Calculated properties

- unpassivated (100) surface of silicon with p(2×2)-ordered asymmetric dimers, etch step ClF3(g) → ClF (near the surface, with no covalent bond to it) + 2 F (each on 1 Si) (ClF3 breaking its Cl-F bond), simulation cell of 1.18 nm²: r2SCAN+rVV10 ΔZPE of reaction, from isolated reactants to product 0.04 eV